Simulation summary

Formula & Space group & Case & Theory & Remark & Result \\
\hline
ordered Hf$_{0.6}$Zr$_{0.4}$N & C2/m, monoclinic & niobium on the zirconium site, on 1 of 6 sublattice sites & DFT (PBE) & - & D(E) averaged from about 0.4 eV below to about 0.4 eV above E$_{F}$ 0.333 states/eV per atom \\
MoRh & R$\bar{3}$m, rhombohedral & neutral missing rhodium atom, biaxial ε$_{∥}$ = -1% in (0001) ({111} in cubic indices), 32 atoms/cell & DFT (PBEsol) & - & D(E) averaged from about 0.4 eV below to about 0.4 eV above E$_{F}$ 1.005 states/eV per atom \\
In3Al3N4P2 & P3m1 & - & DFT (PBE) & - & D(E) averaged from about 0.4 eV below to about 0.4 eV above E$_{F}$ 0.089 states/eV per atom \\
Nb2CS2 & - & Sb substituting for S in a sheet, 25% Sb & PBEsol+SOC & - & D(E) averaged from about 0.4 eV below to about 0.4 eV above E$_{F}$ 0.324 states/eV per atom \\
Ti$_{2}$VCN$_{2}$ & P$\bar{3}$m1, trigonal & - & DFT (PBE) & doubtful & D(E) averaged from about 0.4 eV below to about 0.4 eV above E$_{F}$ 0.488 states/eV per atom \\
Hf3TiN4 & P-1 & under +1.5% of biaxial strain in the (010) plane ({110} on the underlying cubic axes) & DFT (r2SCAN) & - & D(E) averaged from about 0.4 eV below to about 0.4 eV above E$_{F}$ 0.373 states/eV per atom \\
GeSi$_{3}$C$_{3}$Sn & P3m1, trigonal & boron on the carbon site (next to 3 Si and 1 Sn), on 1 of 12 sublattice sites & DFT (PBE) & - & D(E) averaged from about 0.4 eV below to about 0.4 eV above E$_{F}$ 0.089 states/eV per atom \\
Ni$_{3}$Al$_{5}$ & C2/m, monoclinic & neutral missing aluminum atom (next to 6 Al and 6 Ni), 32-site supercell & DFT (r2SCAN) & - & D(E) averaged from about 0.4 eV below to about 0.4 eV above E$_{F}$ 0.393 states/eV per atom \\
Al (aluminum) & I4/mmm, tetragonal & substitutional silver impurity, on 1 of 36 sublattice sites & DFT-LDA & - & D(E) averaged from about 0.4 eV below to about 0.4 eV above E$_{F}$ 0.398 states/eV per atom \\
BaTiTe$_{3}$ & P6$_{3}$/mmc, hexagonal & - & LAK & - & D(E) averaged from about 0.4 eV below to about 0.4 eV above E$_{F}$ 0.365 states/eV per atom \\
SnSi$_{5}$C$_{4}$Ge$_{2}$ & P3m1, trigonal & aluminum on the silicon site (site 4 of 5), on 1 of 15 sublattice sites & DFT (PBEsol) & - & D(E) averaged from about 0.4 eV below to about 0.4 eV above E$_{F}$ 0.133 states/eV per atom \\
LiRh$_{2}$Si$_{2}$ & P4/mbm, tetragonal & neutral antisite lithium on the silicon sublattice, 30-site supercell & DFT (PBE) & - & D(E) averaged from about 0.4 eV below to about 0.4 eV above E$_{F}$ 0.253 states/eV per atom \\
Hf$_{2}$CuZnSi$_{4}$ & P$\bar{4}$m2, tetragonal & aluminum on the zinc site, on 1 of 4 sublattice sites & DFT (PBE) & - & D(E) averaged from about 0.4 eV below to about 0.4 eV above E$_{F}$ 0.186 states/eV per atom \\
ZrTa$_{3}$C$_{4}$ & Pm$\bar{3}$m, cubic & - & DFT (PBE) & doubtful & D(E) averaged from about 0.4 eV below to about 0.4 eV above E$_{F}$ 0.317 states/eV per atom \\
Ta$_{2}$WMoC$_{4}$ & Amm2, orthorhombic & neutral missing tantalum atom (site 1 of 2), 24-site supercell & revPBE & - & D(E) averaged from about 0.4 eV below to about 0.4 eV above E$_{F}$ 0.422 states/eV per atom \\
TiVO4 & P21 & - & DFT (PBEsol) & - & D(E) averaged from about 0.4 eV below to about 0.4 eV above E$_{F}$ 0.435 states/eV per atom; spin polarization around the Fermi energy 83.79 %; max. atomic spin moment m$_{s}$ 0.908 μB \\
ordered Hf$_{0.5}$Ti$_{0.5}$N & P$\bar{6}$m2, hexagonal & - & rSCAN & - & D(E) averaged from about 0.4 eV below to about 0.4 eV above E$_{F}$ 0.261 states/eV per atom \\
ordered Ba$_{0.5}$Ca$_{0.5}$Si$_{2}$ & C222$_{1}$, orthorhombic & - & BLYP & - & D(E) averaged from about 0.4 eV below to about 0.4 eV above E$_{F}$ 0.205 states/eV per atom \\
Ta$_{3}$Mo$_{3}$N$_{4}$ & P4mm, tetragonal & phosphorus on the nitrogen site (site 3 of 4), x_P = 12.5% & DFT (PBEsol) & - & D(E) averaged from about 0.4 eV below to about 0.4 eV above E$_{F}$ 0.387 states/eV per atom \\
A15 Mo$_{3}$Ga & - & aluminum on the gallium site, on 1 of 8 sublattice sites & DFT (PBE) & - & D(E) averaged from about 0.4 eV below to about 0.4 eV above E$_{F}$ 0.459 states/eV per atom \\
Mg$_{7}$La & P4/mmm, tetragonal & neutral native magnesium interstitial, 64-atom simulation cell, +2% equibiaxial strain parallel to (001) & DFT (PBE) & - & D(E) averaged from about 0.4 eV below to about 0.4 eV above E$_{F}$ 0.520 states/eV per atom \\
MnFeCo$_{3}$Ni$_{3}$ & P4mm, tetragonal & palladium on the nickel site (next to 4 Co, 4 Fe and 4 Ni), x_Pd = 16.7% & DFT (r2SCAN) & - & D(E) averaged from about 0.4 eV below to about 0.4 eV above E$_{F}$ 0.726 states/eV per atom; spin polarization around the Fermi energy -59.90 %; total spin magnetic moment of the cell 27.66 μB; max. atomic spin moment m$_{s}$ 3.548 μB \\
hexagonal LuYIr6B3C & P-6m2 & - & DFT (PBE) & - & D(E) averaged from about 0.4 eV below to about 0.4 eV above E$_{F}$ 0.358 states/eV per atom \\
MoWP2As2 & Cm, No. 8 & substitutional tellurium on the arsenic site (5-fold site), 25% Te & DFT-LDA & - & D(E) averaged from about 0.4 eV below to about 0.4 eV above E$_{F}$ 0.341 states/eV per atom \\
Co$_{2}$NiSi$_{6}$ & C2/m, monoclinic & zinc on the nickel site, on 1 of 4 sublattice sites & DFT (r2SCAN) & - & D(E) averaged from about 0.4 eV below to about 0.4 eV above E$_{F}$ 0.184 states/eV per atom \\
Cr3Si & Pm-3n & Ga substituting for Si, 25% Ga & DFT (r2SCAN) & - & D(E) averaged from about 0.4 eV below to about 0.4 eV above E$_{F}$ 0.669 states/eV per atom \\
MnNiP & P$\bar{6}$2m, hexagonal & neutral missing nickel atom, 27-site supercell & DFT (r2SCAN) & - & D(E) averaged from about 0.4 eV below to about 0.4 eV above E$_{F}$ 0.582 states/eV per atom; spin polarization around the Fermi energy -24.73 %; total spin magnetic moment of the cell 25.1 μB; max. atomic spin moment m$_{s}$ 2.999 μB \\
HfTiVN3 & P3m1 & neutral V vacancy, 24-atom cell & DFT (PBEsol) & - & D(E) averaged from about 0.4 eV below to about 0.4 eV above E$_{F}$ 0.419 states/eV per atom \\
Hf$_{5}$NbC$_{2}$N$_{4}$ & P$\bar{3}$m1, trigonal & - & revPBE & - & D(E) averaged from about 0.4 eV below to about 0.4 eV above E$_{F}$ 0.290 states/eV per atom \\
SrCuSb & P63/mmc & neutral Sr-on-Sb antisite, 24-atom cell & DFT (r2SCAN) & doubtful & D(E) averaged from about 0.4 eV below to about 0.4 eV above E$_{F}$ 0.388 states/eV per atom \\
AgB & P6$_{3}$/mmc, hexagonal & - & DFT (PBEsol) & - & D(E) averaged from about 0.4 eV below to about 0.4 eV above E$_{F}$ 0.223 states/eV per atom \\
Y$_{3}$Pd$_{4}$ & R$\bar{3}$, rhombohedral & gold on the palladium site (site 2 of 3), on 1 of 16 sublattice sites & r²SCAN+rVV10 & - & D(E) averaged from about 0.4 eV below to about 0.4 eV above E$_{F}$ 0.517 states/eV per atom \\